formula & space group & theory & DOS within ~0.2 eV of E$_F$ [states/eV per atom] & spin polarisation in the vicinity of the Fermi level [%] & maximum local spin moment [μB] \\
\hline
HfFeCo$_3$Ni$_3$ & P4mm & DFT (PBE) & 0.792 & -61.48 & 2.840 \\